{"compound": "Ag2CdGeSeTe3", "space_group": "Cm", "system": "-1% [100] uniaxial strain", "method": "SG4", "lowest Γ-point phonon frequency excluding acoustic modes (imaginary reported as negative) [1/cm]": 22.42}
{"compound": "Hf2SnSSe5", "space_group": "Cm", "system": "+2% [010] uniaxial strain", "method": "rVV10", "lowest Γ-point phonon frequency excluding acoustic modes (imaginary reported as negative) [1/cm]": 37.44}
{"compound": "L21 TiFe2Si", "method": "PET-OMat-S (machine-learned potential)", "lowest Γ-point phonon frequency excluding acoustic modes (imaginary reported as negative) [1/cm]": 294.2}
{"compound": "Ta2Sn2S7Se", "space_group": "P3m1", "system": "+1.5% uniaxial strain along [11-20]", "method": "rVV10", "lowest Γ-point phonon frequency excluding acoustic modes (imaginary reported as negative) [1/cm]": 17.66}
{"compound": "BaSrGe", "space_group": "F-43m", "system": "on the lattice of BaSrSi", "method": "r2SCAN", "lowest Γ-point phonon frequency excluding acoustic modes (imaginary reported as negative) [1/cm]": 99.48}
{"compound": "Ni2B", "space_group": "I4/mcm", "method": "PET-OMAD-S (machine-learned potential)", "lowest Γ-point phonon frequency excluding acoustic modes (imaginary reported as negative) [1/cm]": 150.5}
{"compound": "Be2AsP7", "space_group": "P1", "method": "PET-OMAD-S (machine-learned potential)", "lowest Γ-point phonon frequency excluding acoustic modes (imaginary reported as negative) [1/cm]": 127.2}
{"compound": "Al2RuCu intermetallic", "space_group": "Fm-3m", "system": "lattice fixed to that of Ti2RuCu", "method": "HSE06", "lowest Γ-point phonon frequency excluding acoustic modes (imaginary reported as negative) [1/cm]": 111.5}
{"compound": "Nb4CN3", "space_group": "Cmm2", "method": "PET-OMat-S (machine-learned potential)", "lowest Γ-point phonon frequency excluding acoustic modes (imaginary reported as negative) [1/cm]": 214.3}
{"compound": "Ti3Ir2Pt intermetallic", "space_group": "P4/mmm", "system": "+2.4% (001) biaxial strain, out-of-plane dimension fixed", "method": "r2SCAN", "lowest Γ-point phonon frequency excluding acoustic modes (imaginary reported as negative) [1/cm]": 53.96}
{"compound": "Ru5Al2 intermetallic", "space_group": "R-3m", "system": "lattice fixed to that of Fe5Al2", "method": "PBEsol", "lowest Γ-point phonon frequency excluding acoustic modes (imaginary reported as negative) [1/cm]": 104.5}
{"compound": "Ti2ZnGe3 (titanium zinc germanide)", "space_group": "Amm2", "method": "PET-OMAD-S (machine-learned potential)", "lowest Γ-point phonon frequency excluding acoustic modes (imaginary reported as negative) [1/cm]": 85.86}